HSE06 gives the FePdNi(1 0 0) surface [I4mm] (film 3.9 angstroms in thickness) a net magnetic moment of 1.54 μB per atom. r2SCAN gives the (0001) surface of Fe2Ni7 [P-31m] (12.0 Å film) a net magnetic moment of 1.24 μB per atom. HSE06 gives the Fe4Co4PtNi(0 1 0) surface [Amm2] (film 7.2 angstroms in thickness) a net magnetic moment of 2.13 μB per atom. BEEF-vdW predicts that the MnCo4(1 1 0) surface [I4/m] (film 7.7 angstroms in thickness) has a net magnetic moment of 2.07 μB per atom. r2SCAN predicts that ReMoAu10 [Imm2] has a net magnetic moment of 0.25 μB per atom. PBEsol predicts that the (100) surface of O'3-NaNiO2 [C2/m] (7.5 Å film) has a net magnetic moment of 0.25 μB per atom. PBEsol predicts that the Ir8Rh2Co(0 0 1) surface [C2/m] (film 11.6 angstroms in thickness) has a net magnetic moment of 0.14 μB per atom. HSE06 gives the Y2FeC2(0 0 1) surface [C2/m] (film 11.3 angstroms in thickness) a net magnetic moment of 0.35 μB per atom.